Simulation summary

| Crystal | Symmetry | Method | Result | experimental value |
|---|---|---|---|---|
| TaRh3H | Pm-3m | PBEsol | λ × mean-squared phonon energy 265 meV²; logarithmic average phonon frequency ω$_{log}$ 21.1 meV | - |
| alpha-PtO$_{2}$ | P-3m1 | r2SCAN+D4 | theoretical density 10.84 g/cc; energy relative to the most stable decomposition products 64 meV per atom | density 10.2 g/cm³ |